Computed values

When Sn3In3Li2 [Imm2] is calculated with DFT-r2SCAN, the current spin polarisation (positive for majority spin) is 0.00 %, the minimum plasma frequency over all directions is 3.92 eV, the maximum plasma frequency over all directions is 4.10 eV, the resistivity × mean free path (ρλ) is 26.0 10⁻¹⁶ Ω m², the (ρλ)_min (best transport axis) is 24.6 10⁻¹⁶ Ω m² and the resistivity scaling figure of merit ρ_0 × λ (worst axis) is 28.2 10⁻¹⁶ Ω m².

When In2ClF2 [I4/mmm] is calculated with r²SCAN+rVV10, the current spin polarisation (positive for majority spin) is 0.00 %, the root mean square Fermi velocity is 3.63 10⁵ m/s, the minimum plasma frequency over all directions is 2.12 eV, the resistivity × mean free path (ρλ) is 26.9 10⁻¹⁶ Ω m², the (ρλ)_min (best transport axis) is 17.5 10⁻¹⁶ Ω m² and the resistivity scaling figure of merit ρ_0 × λ (worst axis) is 36.7 10⁻¹⁶ Ω m².

When CsSr2LaNi8P8 [P4/nmm] is calculated with DFT-r2SCAN, the current spin polarisation (positive for majority spin) is 0.00 %, the minimum plasma frequency over all directions is 0.27 eV, the maximum plasma frequency over all directions is 5.05 eV, the resistivity × mean free path (ρλ) is 14.1 10⁻¹⁶ Ω m², the (ρλ)_min (best transport axis) is 9.4 10⁻¹⁶ Ω m² and the root mean square Fermi velocity is 4.69 10⁵ m/s.

We ran DFT-r2SCAN on Nb3Ta3O10F8 [Cm] and found that its current spin polarisation (positive for majority spin) is 0.00 %, its minimum plasma frequency over all directions is 2.33 eV, its maximum plasma frequency over all directions is 3.04 eV, its resistivity × mean free path (ρλ) is 28.0 10⁻¹⁶ Ω m², its (ρλ)_min (best transport axis) is 22.4 10⁻¹⁶ Ω m² and its resistivity scaling figure of merit ρ_0 × λ (worst axis) is 33.6 10⁻¹⁶ Ω m².

We ran r²SCAN+rVV10 on InZn [P6_3/mmc] and found that its current spin polarisation (positive for majority spin) is 0.00 %, its root mean square Fermi velocity is 13.73 10⁵ m/s, its minimum plasma frequency over all directions is 7.88 eV, its resistivity × mean free path (ρλ) is 10.0 10⁻¹⁶ Ω m², its (ρλ)_min (best transport axis) is 9.5 10⁻¹⁶ Ω m² and its resistivity scaling figure of merit ρ_0 × λ (worst axis) is 11.2 10⁻¹⁶ Ω m².

When Cu4S5 [I-42m] is calculated with r²SCAN+rVV10, the current spin polarisation (positive for majority spin) is 0.00 %, the root mean square Fermi velocity is 1.97 10⁵ m/s, the minimum plasma frequency over all directions is 2.03 eV, the resistivity × mean free path (ρλ) is 24.6 10⁻¹⁶ Ω m², the (ρλ)_min (best transport axis) is 21.7 10⁻¹⁶ Ω m² and the resistivity scaling figure of merit ρ_0 × λ (worst axis) is 26.4 10⁻¹⁶ Ω m².

We ran r²SCAN+rVV10 on Sr7Ge5N4 [P2_1/m] and found that its current spin polarisation (positive for majority spin) is 0.00 %, its root mean square Fermi velocity is 4.55 10⁵ m/s, its minimum plasma frequency over all directions is 0.29 eV, its resistivity × mean free path (ρλ) is 56.5 10⁻¹⁶ Ω m², its (ρλ)_min (best transport axis) is 19.5 10⁻¹⁶ Ω m² and its maximum plasma energy ħω_p is 3.58 eV.

We ran DFT-r2SCAN on SnMg2N [P6_3/mmc] and found that its current spin polarisation (positive for majority spin) is 0.00 %, its minimum plasma frequency over all directions is 1.88 eV, its maximum plasma frequency over all directions is 7.37 eV, its resistivity × mean free path (ρλ) is 15.4 10⁻¹⁶ Ω m², its (ρλ)_min (best transport axis) is 11.2 10⁻¹⁶ Ω m² and its resistivity scaling figure of merit ρ_0 × λ (worst axis) is 65.1 10⁻¹⁶ Ω m².